Simulation summary

Cu2 H1 Pd2 (Cmce) was studied in DFT (r2SCAN), where its volume per atom equals 11.1 Å^3/atom.
B4 Fe3 Mn1 Pd1 (P4_2mc) was studied in DFT (r2SCAN), where its volume per atom equals 9.1 Å^3/atom.